First-principles data

Q: What does r²SCAN give for Cu₄Te₂SeS [I4̄2m, no. 121]?
A: The electron occupation of the 3d subshell per copper atom is 9.6, the Cu 3d-band center vs. E_F (occupied states) is -2.69 eV, the electron occupation of the 5s subshell per tellurium atom is 1.8, the Te 5s-band center vs. E_F (occupied states) is -11.45 eV, the electron occupation of the 5p subshell per tellurium atom is 4.4 and the Te 5p-band center vs. E_F (occupied states) is -2.96 eV.

Task: estimate the r²SCAN result for PdPtIn [C2/m, no. 12].
Answer: real relative permittivity (n² − k²) at 633 nm -4.2 and ε″(633 nm) 21